Task: estimate the r2SCAN molecular dynamics result for the recoil ejection of O from the surface of fluorinated α-Al2O3(0001), with 15.3 bridging F per nm² (kick along the outward normal to the O atom, which has 4 O-Al bonds to the surface and lies 2.07 Å below the highest atom, 1.37 nm² cell at 0 K, one trajectory after a recoil of 23.24 eV).
Answer: rise of the O (at 3.28 fs) 0.54 Å, rise of the O (at 6.98 fs) 1.07 Å, rise of the O (at 11.73 fs) 1.56 Å, rise of the O (at 19.69 fs) 2.06 Å, rise of the O (at 29.88 fs) 2.54 Å and rise of the O (at 43.42 fs) 3.04 Å